Relaxed structures from a DFT study of an α-In2Se3-type monolayer of Al2Se2Te (Se-Al-Se-Al-Te from the bottom)

They can include metastable forms, forms that only their symmetry keeps from distorting, and reference structures, such as a clean host or a free molecule. Many lattices were held, and may come from another functional.

A free-standing sheet (2 Al, 2 Se and 1 Te atoms), relaxed in r2SCAN+rVV10:
5
Lattice="3.3564 -1.9378 0 3.3564 1.9378 0 0 0 21" pbc="T T F"
Se 5.37 0 7.567
Al 0.895 0 8.692
Se 3.133 0 10.452
Al 5.37 0 12.191
Te 0.895 0 13.598

A free-standing sheet (2 Al, 2 Se and 1 Te atoms), relaxed in r2SCAN+rVV10:
5
Lattice="3.3564 -1.9378 0 3.3564 1.9378 0 0 0 21" pbc="T T F"
Se 4.923 0.775 7.32
Al 3.804 -1.163 8.483
Se 2.685 0.775 10.045
Al 2.686 0.775 12.353
Te 4.923 0.775 13.692

A free-standing sheet (2 Al, 2 Se and 1 Te atoms), relaxed in r2SCAN+rVV10:
5
Lattice="3.3564 -1.9378 0 3.3564 1.9378 0 0 0 21" pbc="T T F"
Se 0 0 7.368
Al 2.238 0 8.422
Se 2.238 0 10.731
Al 4.475 0 12.273
Te 0 0 13.706

A free-standing sheet (2 Al, 2 Se and 1 Te atoms), relaxed in r2SCAN+rVV10 with the lattice free:
5
Lattice="3.2495 -1.8761 0 3.2495 1.8761 0 0 0 21" pbc="T T F"
Se 5.199 0 7.513
Al 0.867 0 8.683
Se 3.033 0 10.482
Al 5.199 0 12.142
Te 0.867 0 13.681

A free-standing sheet (2 Al, 2 Se and 1 Te atoms), relaxed in r2SCAN+rVV10 with the lattice free:
5
Lattice="3.3564 -1.938 0 3.3564 1.938 0 0 0 21" pbc="T T F"
Se 0 0 7.368
Al 2.237 0 8.422
Se 2.238 0 10.731
Al 4.475 0 12.273
Te 0 0 13.705

A free-standing sheet (2 Al, 2 Se and 1 Te atoms), relaxed in r2SCAN+rVV10 with the lattice free:
5
Lattice="3.3571 -1.9382 0 3.3571 1.9382 0 0 0 21" pbc="T T F"
Se 2.686 0 7.33
Al 4.924 0 8.382
Se 4.924 0 10.692
Al 2.686 0 12.242
Te 0.448 0 13.67

A free-standing sheet (2 Al, 2 Se and 1 Te atoms), relaxed in r2SCAN+rVV10 with the lattice free:
5
Lattice="3.3628 -1.9415 0 3.3628 1.9415 0 0 0 21" pbc="T T F"
Se 4.932 0.777 7.482
Al 3.811 -1.165 8.643
Se 2.69 0.777 10.202
Al 2.69 0.777 12.511
Te 4.932 0.777 13.847

A free-standing sheet (2 Al, 2 Se and 1 Te atoms), relaxed in r2SCAN+rVV10 while held at one point of the path of reversal:
5
Lattice="3.3564 -1.9378 0 3.3564 1.9378 0 0 0 21" pbc="T T F"
Se 5.37 0 7.568
Al 0.895 0 8.707
Se 3.133 0 10.417
Al 5.37 0 12.207
Te 0.895 0 13.602

A free-standing sheet (2 Al, 2 Se and 1 Te atoms), relaxed in r2SCAN+rVV10 while held at one point of the path of reversal:
5
Lattice="3.3564 -1.9378 0 3.3564 1.9378 0 0 0 21" pbc="T T F"
Se 5.554 0.156 7.407
Al 1.095 0.163 8.503
Se 2.572 0.048 10.411
Al 5.491 -0.171 12.191
Te 0.952 -0.197 13.606

A free-standing sheet (2 Al, 2 Se and 1 Te atoms), relaxed in r2SCAN:
5
Lattice="3.3688 -1.945 0 3.3688 1.945 0 0 0 21" pbc="T T F"
Se 5.39 0 7.569
Al 0.898 0 8.689
Se 3.144 0 10.451
Al 5.39 0 12.195
Te 0.898 0 13.596

A free-standing sheet (2 Al, 2 Se and 1 Te atoms), relaxed in r2SCAN:
5
Lattice="3.3688 -1.945 0 3.3688 1.945 0 0 0 21" pbc="T T F"
Se 4.941 0.778 7.324
Al 3.818 -1.167 8.482
Se 2.695 0.778 10.045
Al 2.696 0.778 12.355
Te 4.941 0.778 13.688

A free-standing sheet (2 Al, 2 Se and 1 Te atoms), relaxed in r2SCAN:
5
Lattice="3.3688 -1.945 0 3.3688 1.945 0 0 0 21" pbc="T T F"
Se 0 0 7.371
Al 2.245 0 8.42
Se 2.246 0 10.731
Al 4.492 0 12.276
Te 0 0 13.702

A free-standing sheet (2 Al, 2 Se and 1 Te atoms), relaxed in r2SCAN:
5
Lattice="3.3688 -1.945 0 3.3688 1.945 0 0 0 21" pbc="T T F"
Se 2.695 0 7.333
Al 4.941 0 8.38
Se 4.941 0 10.691
Al 2.695 0 12.245
Te 0.449 0 13.668

A free-standing sheet (2 Al, 2 Se and 1 Te atoms), relaxed in r2SCAN with the lattice free:
5
Lattice="3.2594 -1.8818 0 3.2594 1.8818 0 0 0 21" pbc="T T F"
Se 5.215 0 7.515
Al 0.869 0 8.679
Se 3.042 0 10.482
Al 5.215 0 12.145
Te 0.869 0 13.68

A free-standing sheet (2 Al, 2 Se and 1 Te atoms), relaxed in r2SCAN with the lattice free:
5
Lattice="3.3688 -1.945 0 3.3688 1.945 0 0 0 21" pbc="T T F"
Se 0.001 0 7.371
Al 2.247 0 8.42
Se 2.246 0 10.73
Al 4.491 0 12.276
Te 6.737 0 13.702

A free-standing sheet (2 Al, 2 Se and 1 Te atoms), relaxed in r2SCAN with the lattice free:
5
Lattice="3.3692 -1.9452 0 3.3692 1.9452 0 0 0 21" pbc="T T F"
Se 2.695 0 7.333
Al 4.942 0 8.38
Se 4.942 0 10.691
Al 2.695 0 12.244
Te 0.449 0 13.667

A free-standing sheet (2 Al, 2 Se and 1 Te atoms), relaxed in r2SCAN with the lattice free:
5
Lattice="3.3752 -1.9487 0 3.3752 1.9487 0 0 0 21" pbc="T T F"
Se 4.95 0.779 7.485
Al 3.825 -1.169 8.641
Se 2.7 0.779 10.203
Al 2.7 0.779 12.513
Te 4.95 0.779 13.842

A free-standing sheet (2 Al, 2 Se and 1 Te atoms), relaxed in r2SCAN while held at one point of the path of reversal:
5
Lattice="3.3688 -1.945 0 3.3688 1.945 0 0 0 21" pbc="T T F"
Se 5.39 0 7.569
Al 0.898 0 8.704
Se 3.144 0 10.417
Al 5.39 0 12.211
Te 0.898 0 13.6

A free-standing sheet (2 Al, 2 Se and 1 Te atoms), relaxed in r2SCAN while held at one point of the path of reversal:
5
Lattice="3.3688 -1.945 0 3.3688 1.945 0 0 0 21" pbc="T T F"
Se 2.584 -1.318 7.244
Al 1.452 0.642 8.314
Se 2.458 0.283 10.378
Al 5.173 -0.77 12.42
Te 4.053 1.163 13.77

A free-standing sheet (2 Al, 2 Se and 1 Te atoms), relaxed in PBEsol:
5
Lattice="3.3439 -1.9306 0 3.3439 1.9306 0 0 0 21" pbc="T T F"
Se 5.35 0 7.573
Al 0.892 0 8.712
Se 3.121 0 10.477
Al 5.35 0 12.117
Te 0.892 0 13.621

A free-standing sheet (2 Al, 2 Se and 1 Te atoms), relaxed in PBEsol:
5
Lattice="3.3439 -1.9306 0 3.3439 1.9306 0 0 0 21" pbc="T T F"
Se 4.904 0.772 7.307
Al 3.789 -1.159 8.49
Se 2.674 0.772 10.023
Al 2.676 0.773 12.346
Te 4.905 0.773 13.706

A free-standing sheet (2 Al, 2 Se and 1 Te atoms), relaxed in PBEsol:
5
Lattice="3.3439 -1.9306 0 3.3439 1.9306 0 0 0 21" pbc="T T F"
Se 0 0 7.346
Al 2.23 0 8.427
Se 2.23 0 10.75
Al 4.458 0 12.265
Te 6.687 0 13.712

A free-standing sheet (2 Al, 2 Se and 1 Te atoms), relaxed in PBEsol:
5
Lattice="3.3439 -1.9306 0 3.3439 1.9306 0 0 0 21" pbc="T T F"
Se 2.675 0 7.316
Al 4.904 0 8.395
Se 4.904 0 10.719
Al 2.675 0 12.241
Te 0.446 0 13.685

A free-standing sheet (2 Al, 2 Se and 1 Te atoms), relaxed in PBEsol with the lattice free:
5
Lattice="3.2335 -1.8669 0 3.2335 1.8669 0 0 0 21" pbc="T T F"
Se 5.174 0 7.508
Al 0.862 0 8.701
Se 3.018 0 10.478
Al 5.174 0 12.13
Te 0.862 0 13.683

A free-standing sheet (2 Al, 2 Se and 1 Te atoms), relaxed in PBEsol with the lattice free:
5
Lattice="3.3553 -1.9493 0 3.2788 1.8174 0 0 0 21" pbc="T T F"
Se 5.35 -0.199 7.499
Al 0.936 -0.19 8.668
Se 2.707 0.143 10.46
Al 5.487 -0.048 12.205
Te 0.999 -0.014 13.668

A free-standing sheet (2 Al, 2 Se and 1 Te atoms), relaxed in PBEsol with the lattice free:
5
Lattice="3.3446 -1.9305 0 3.3437 1.9308 0 0 0 21" pbc="T T F"
Se 3.344 1.928 7.346
Al 2.229 -0.002 8.427
Se 2.23 0.001 10.75
Al 4.459 0.002 12.265
Te 3.344 -1.929 13.712

A free-standing sheet (2 Al, 2 Se and 1 Te atoms), relaxed in PBEsol with the lattice free:
5
Lattice="3.3248 -1.8914 0 3.3248 1.8914 0 0 0 21" pbc="T T F"
Se 5.497 0 7.485
Al 1.058 0 8.632
Se 2.645 0 10.496
Al 5.408 0 12.218
Te 0.908 0 13.67

A free-standing sheet (2 Al, 2 Se and 1 Te atoms), relaxed in PBEsol with the lattice free:
5
Lattice="3.3449 -1.9312 0 3.3449 1.9312 0 0 0 21" pbc="T T F"
Se 2.676 0 7.316
Al 4.906 0 8.395
Se 4.906 0 10.719
Al 2.676 0 12.241
Te 0.446 0 13.684

A free-standing sheet (2 Al, 2 Se and 1 Te atoms), relaxed in PBEsol with the lattice free:
5
Lattice="3.3503 -1.9343 0 3.3503 1.9343 0 0 0 21" pbc="T T F"
Se 4.914 0.774 7.465
Al 3.797 -1.161 8.646
Se 2.68 0.774 10.177
Al 2.68 0.774 12.5
Te 4.914 0.774 13.856

A free-standing sheet (2 Al, 2 Se and 1 Te atoms), relaxed in PBEsol while held at one point of the path of reversal:
5
Lattice="3.3439 -1.9306 0 3.3439 1.9306 0 0 0 21" pbc="T T F"
Se 5.35 0 7.575
Al 0.892 0 8.732
Se 3.121 0 10.416
Al 5.35 0 12.167
Te 0.892 0 13.61

A free-standing sheet (2 Al, 2 Se and 1 Te atoms), relaxed in PBEsol while held at one point of the path of reversal:
5
Lattice="3.3439 -1.9306 0 3.3439 1.9306 0 0 0 21" pbc="T T F"
Se 5.451 0.05 7.443
Al 1 0.052 8.57
Se 2.66 0.014 10.395
Al 5.507 -0.053 12.137
Te 0.987 -0.063 13.57

A free-standing sheet (2 Al, 2 Se and 1 Te atoms), relaxed in LDA:
5
Lattice="3.3205 -1.9171 0 3.3205 1.9171 0 0 0 21" pbc="T T F"
Se 5.313 0 7.591
Al 0.885 0 8.722
Se 3.099 0 10.477
Al 5.313 0 12.107
Te 0.885 0 13.604

A free-standing sheet (2 Al, 2 Se and 1 Te atoms), relaxed in LDA:
5
Lattice="3.3205 -1.9171 0 3.3205 1.9171 0 0 0 21" pbc="T T F"
Se 4.87 0.766 7.326
Al 3.763 -1.151 8.501
Se 2.656 0.766 10.025
Al 2.658 0.768 12.335
Te 4.87 0.768 13.687

A free-standing sheet (2 Al, 2 Se and 1 Te atoms), relaxed in LDA:
5
Lattice="3.3205 -1.9171 0 3.3205 1.9171 0 0 0 21" pbc="T T F"
Se 0 0 7.366
Al 2.214 0 8.438
Se 2.214 0 10.748
Al 4.427 0 12.253
Te -0.001 0 13.695

A free-standing sheet (2 Al, 2 Se and 1 Te atoms), relaxed in LDA:
5
Lattice="3.3205 -1.9171 0 3.3205 1.9171 0 0 0 21" pbc="T T F"
Se 2.656 0 7.335
Al 4.87 0 8.405
Se 4.87 0 10.715
Al 2.656 0 12.227
Te 0.443 0 13.665

A free-standing sheet (2 Al, 2 Se and 1 Te atoms), relaxed in LDA with the lattice free:
5
Lattice="3.2107 -1.8537 0 3.2107 1.8537 0 0 0 21" pbc="T T F"
Se 5.137 0 7.526
Al 0.856 0 8.711
Se 2.997 0 10.481
Al 5.137 0 12.112
Te 0.856 0 13.67

A free-standing sheet (2 Al, 2 Se and 1 Te atoms), relaxed in LDA with the lattice free:
5
Lattice="3.3337 -1.937 0 3.2576 1.8057 0 0 0 21" pbc="T T F"
Se 5.314 -0.198 7.52
Al 0.928 -0.189 8.679
Se 2.691 0.141 10.46
Al 5.453 -0.047 12.193
Te 0.994 -0.013 13.649

A free-standing sheet (2 Al, 2 Se and 1 Te atoms), relaxed in LDA with the lattice free:
5
Lattice="3.321 -1.9161 0 3.32 1.9177 0 0 0 21" pbc="T T F"
Se 3.32 1.917 7.367
Al 2.214 0 8.438
Se 2.214 0.001 10.748
Al 4.427 0.002 12.253
Te 3.321 -1.916 13.695

A free-standing sheet (2 Al, 2 Se and 1 Te atoms), relaxed in LDA with the lattice free:
5
Lattice="3.2958 -1.8754 0 3.2958 1.8754 0 0 0 21" pbc="T T F"
Se 5.433 0 7.507
Al 1.034 0 8.65
Se 2.642 0 10.493
Al 5.369 0 12.196
Te 0.903 0 13.655

A free-standing sheet (2 Al, 2 Se and 1 Te atoms), relaxed in LDA with the lattice free:
5
Lattice="3.3215 -1.9177 0 3.3215 1.9177 0 0 0 21" pbc="T T F"
Se 2.657 0 7.336
Al 4.872 0 8.405
Se 4.872 0 10.715
Al 2.657 0 12.227
Te 0.443 0 13.665

A free-standing sheet (2 Al, 2 Se and 1 Te atoms), relaxed in LDA with the lattice free:
5
Lattice="3.3271 -1.9209 0 3.3271 1.9209 0 0 0 21" pbc="T T F"
Se 4.88 0.768 7.486
Al 3.771 -1.153 8.658
Se 2.662 0.768 10.18
Al 2.662 0.768 12.49
Te 4.88 0.768 13.838

A free-standing sheet (2 Al, 2 Se and 1 Te atoms), relaxed in LDA while held at one point of the path of reversal:
5
Lattice="3.3205 -1.9171 0 3.3205 1.9171 0 0 0 21" pbc="T T F"
Se 5.313 0 7.595
Al 0.885 0 8.748
Se 3.099 0 10.41
Al 5.313 0 12.146
Te 0.885 0 13.601

A free-standing sheet (2 Al, 2 Se and 1 Te atoms), relaxed in LDA while held at one point of the path of reversal:
5
Lattice="3.3205 -1.9171 0 3.3205 1.9171 0 0 0 21" pbc="T T F"
Se 5.41 0.047 7.463
Al 0.99 0.05 8.581
Se 2.645 0.011 10.393
Al 5.47 -0.05 12.123
Te 0.981 -0.058 13.55

A free-standing sheet (2 Al, 2 Se and 1 Te atoms), loosely relaxed in r2SCAN+rVV10:
5
Lattice="3.3564 -1.9378 0 3.3564 1.9378 0 0 0 21" pbc="T T F"
Se 2.715 -0.006 7.324
Al 4.953 -0.006 8.378
Se 4.949 0.003 10.687
Al 2.705 0.01 12.24
Te 0.468 0.009 13.668
